trigonal BiTeF (P3m1)
functional: vdW-DF3-opt2
remark: without LO-TO splitting
top optical phonon: 171 cm-1

tetragonal In2BP3 (I-4m2)
functional: rev-vdW-DF2
remark: without LO-TO splitting
top optical phonon: 594 cm-1

SrNiAuCd (R3m)
functional: SevenNet-l3i5 (machine-learned potential)
remark: without LO-TO splitting
top optical phonon: 165 cm-1

CaLiLuIn (F-43m)
functional: HSE12s+SOC
remark: without LO-TO splitting
top optical phonon: 267 cm-1

L12 TiPd3, +1.5% biaxial strain in the (111) plane
functional: SevenNet-l3i5 (machine-learned potential)
remark: without LO-TO splitting
top optical phonon: 213 cm-1

monoclinic CsSnFBr2 (P21/m), at 3 GPa
functional: MACE-MPA-0 (machine-learned potential)
remark: without LO-TO splitting
top optical phonon: 417 cm-1

orthorhombic Y2Fe4SnSi3 (Amm2)
functional: PET-OMat-S (machine-learned potential)
remark: without LO-TO splitting
top optical phonon: 396 cm-1

tetragonal Ag2Bi2O2SSe (P4mm)
functional: r2SCAN+rVV10
remark: without LO-TO splitting
top optical phonon: 433 cm-1

La2GaAl2Ge (P-6m2), -0.5% biaxial strain in the (0001) plane
functional: GGA-PBEsol
remark: without LO-TO splitting
top optical phonon: 356 cm-1

rhombohedral Zn5S4Te (R3m), at 4.5 GPa
functional: Stillinger-Weber (force field)
remark: without LO-TO splitting
top optical phonon: 478 cm-1

rhombohedral GaAlO3 (R-3)
functional: GGA-PBEsol
remark: without LO-TO splitting
top optical phonon: 703 cm-1

trigonal LaAgSeS (P3m1)
functional: HSE
remark: without LO-TO splitting
top optical phonon: 296 cm-1